DFT results

RbIrS2 in R-3m by r2SCAN+rVV10 -> magnetic moment 0.0 μB/atom
Sc6AsSe5 in C2/m by r2SCAN -> magnetic moment 0.0 μB/atom
ScHf4C5 in R-3m by r2SCAN -> magnetic moment 0.0 μB/atom
Sc2SnI2 in R-3m by r2SCAN -> magnetic moment 0.0 μB/atom
LaBiO4 in C2/c by HSE06 -> magnetic moment 0.0 μB/atom
MnIrBr6 in C2 by r2SCAN (remark: the magnetic order is undecided) -> magnetic moment 0.5 μB/atom
LiBa2RuO6 in Fm-3m by r2SCAN -> magnetic moment 0.1 μB/atom
Sc6MoO12 in R-3 by HSE06 -> magnetic moment 0.0 μB/atom
KMn3O6 in Cm by r2SCAN+U -> magnetic moment 0.0 μB/atom
pseudowollastonite-type strontium germanate in C2/c by r2SCANh -> magnetic moment 0.0 μB/atom
Ho2Ga3Si in Pmm2 by r2SCAN (remark: 4f moments left out) -> magnetic moment 0.0 μB/atom
Sn4SiS6 in Cc by r2SCAN+rVV10 -> magnetic moment 0.0 μB/atom
Mn3Fe3Ga2 in P-6m2 by r2SCAN -> magnetic moment 2.3 μB/atom
Sc8As6Se in Fm-3m by r2SCAN -> magnetic moment 0.0 μB/atom
Li2CdAl in Pmma by r2SCAN -> magnetic moment 0.0 μB/atom
Na6CdI8 in Fm-3m by HSE06 -> magnetic moment 0.0 μB/atom
Co3AlO6 in R3 by r2SCAN+U -> magnetic moment 0.0 μB/atom
Sr4Ga3Ge in Pmm2 by r2SCAN -> magnetic moment 0.0 μB/atom
Cd4OSe3 in P-43m by HSE06 -> magnetic moment 0.0 μB/atom
ordered Hg0.5Cd0.5Te in R3m by HSEsol -> magnetic moment 0.0 μB/atom
CaY2BeO5 in Pna21 by r2SCAN -> magnetic moment 0.0 μB/atom
ZrBi in Cmcm by rev-vdW-DF2 -> magnetic moment 0.0 μB/atom
BaCaGa4O8 in Imm2 by r2SCAN -> magnetic moment 0.0 μB/atom
Cu3AsS4 in P-43m by HSE06 -> magnetic moment 0.0 μB/atom
Ta3W2Mo4 in P-3m1 by r2SCAN+rVV10 -> magnetic moment 0.0 μB/atom
Ca3Au2Bi2 in Cmmm by r2SCAN+rVV10 -> magnetic moment 0.0 μB/atom
Y2Ni in C2/m by r2SCAN (remark: the magnetic order is undecided) -> magnetic moment 0.2 μB/atom
SrCa2Ga2Si2 in Immm by r2SCAN -> magnetic moment 0.0 μB/atom
GeSb4S4 in P-3m1 by r2SCAN+rVV10 -> magnetic moment 0.0 μB/atom
Zn2Te3O8 in C2/c by r2SCAN -> magnetic moment 0.0 μB/atom
BaAu3Cd2 in Pnma by r2SCAN -> magnetic moment 0.0 μB/atom
CaLu2Co9 in R-3m by r2SCAN -> magnetic moment 1.1 μB/atom